Calculations on Zn<sub>5</sub>Se<sub>2</sub>Te<sub>3</sub> in Imm2, No. 44 with r2SCAN meta-GGA yield a hole mass (harmonic mean over directions) of 0.385 m_e.

Calculations on aluminum substituting for scandium (site 1 of 2) in Y<sub>3</sub>ScO<sub>6</sub> in R-3, No. 148 (1 of 4 replaced) with r²SCAN+rVV10 yield a substitution energy of 1.5 eV.

Calculations on a neutral phosphorus antisite on the indium site in In<sub>2</sub>Ga<sub>2</sub>PAs<sub>3</sub> in P-4m2, No. 115 (32-site supercell) with DFT (PBEsol) yield a theoretical gap between filled and empty levels of 0.000 eV.

With SevenNet-0 (machine-learned potential), we obtain for barium substituting for strontium (next to 12 Al, 3 Ca and 1 Sr) in Sr<sub>3</sub>CaAl<sub>8</sub> in R3m, No. 160 (1 of 12 replaced) a substitution energy of 0.1 eV.

Calculations on Sc<sub>5</sub>IrNi<sub>4</sub>(110) in P4/mmm, No. 123 (thickness t = 6.6 Å) with HSE06 hybrid DFT (remark: doubtful: it includes the strain energy of another functional's geometry) yield a surface energy of 1.5 J/m2.

Calculations on a neutral boron interstitial defect in Ti<sub>3</sub>Te in Pm-3n, No. 223 (32-site supercell) with DFT (PBEsol) yield a density of states within about 0.4 eV of the Fermi level of 1.193 states/eV per atom.

Calculations on Sc<sub>2</sub>Zr<sub>2</sub>N<sub>3</sub>(001) in C2/m, No. 12 (thickness t = 16.3 Å) with HISS+SOC yield a density of states within about 0.2 eV of the Fermi level of 0.314 states/eV per atom.

With HSE06 hybrid DFT, we obtain for MgZn<sub>2</sub>Se<sub>3</sub>(100) in I-4m2, No. 119 (thickness t = 10.1 Å) a surface energy of 0.4 J/m2.

With PET-OMAD-S (machine-learned potential), we obtain for Ca<sub>3</sub>Mg<sub>5</sub>C<sub>16</sub> in Fmmm, No. 69 (remark: doubtful: the cell and its end members may not have kept one structure) an energy of mixing from MgC2 and CaC2 in the P42/mnm structure of 13.98 meV/atom.

Calculations on Fe<sub>3</sub>Al<sub>4</sub> in C2/m, No. 12 with HSE06 hybrid DFT yield a magnetic moment of 0.9 μB/atom.

Calculations on CaNi2In2 in I4/mmm with WC yield a density of states within about 0.4 eV of the Fermi level of 0.649 states/eV per atom.

Calculations on a neutral copper interstitial defect in ZrVO<sub>4</sub> in P2/c, No. 13 (24-site supercell) with PBE0 yield a theoretical gap between filled and empty levels of 2.275 eV, a net spin moment of the cell of 5 μB and a largest spin moment on one atom of 1.550 μB.

With HSEsol, we obtain for Yb<sub>5</sub>Ag<sub>3</sub> in Fmmm, No. 69 a density of states within about 0.4 eV of the Fermi level of 0.519 states/eV per atom.

Calculations on boron substituting for phosphorus in CePdP in P6<sub>3</sub>/mmc, No. 194 (1 of 8 replaced) with HSE12s yield a density of states within about 0.4 eV of the Fermi level of 0.197 states/eV per atom, a spin polarisation near the Fermi level of 15.11 %, a net spin moment of the cell of 7.012 μB and a largest spin moment on one atom of 0.980 μB.

With r²SCAN+SOC, we obtain for a neutral copper vacancy (next to 2 Au, 3 Cu and 5 Sn) in AuCu<sub>5</sub>Sn<sub>4</sub> in P1, No. 1 (30-site supercell) a density of states within about 0.4 eV of the Fermi level of 0.324 states/eV per atom.

With MACE-MPA-0+D3(BJ) (machine-learned potential), we obtain for beta-barium fluorozirconate(110) (thickness t = 6.3 Å) a surface energy of 0.5 J/m2.

Calculations on Br substituting for Te (next to 1 Pd, 2 Pt and 1 Se) in PtPdTe2Se2 in Pc (1 in 8) with HSE06 hybrid DFT yield a theoretical gap between filled and empty levels of 0.000 eV.

Calculations on the neutral silver self-interstitial in Au<sub>5</sub>Ag<sub>4</sub> in I4/mmm, No. 139 (27-site supercell) with DFT (PBEsol) yield a density of states within about 0.4 eV of the Fermi level of 0.288 states/eV per atom.

Calculations on the (001) surface of La3PAs2 in Immm (19.3 Å film) with HSE06 hybrid DFT yield a theoretical band gap of 0.0 eV.

Calculations on TiTe<sub>4</sub>(110) in P4/mcc, No. 124 (thickness t = 13.7 Å) with r²SCAN+SOC yield a work function of 4.5 eV.

With DFT (PBEsol), we obtain for CaMgAu5 in I-4m2 a density of states within about 0.4 eV of the Fermi level of 0.351 states/eV per atom.

Calculations on yttrium substituting for barium (site 3 of 4) in Ba<sub>7</sub>In<sub>3</sub>O<sub>2</sub> in P2/m, No. 10 (1 of 14 replaced) with vdW-DF-C09 yield a density of states within about 0.4 eV of the Fermi level of 0.511 states/eV per atom.

With DFT (PBEsol), we obtain for a neutral Sr vacancy in Sr2Pd4Zn3In in P-4m2 (30-atom cell, from the pure elements) a formation energy of 3.5 eV.

With r2SCAN meta-GGA, we obtain for zinc substituting for nickel in Ni<sub>3</sub>CuS<sub>8</sub> in R-3, No. 148 (1 of 6 replaced) a spin polarisation near the Fermi level of 43.71 %, a net spin moment of the cell of 8 μB and a largest spin moment on one atom of 1.301 μB.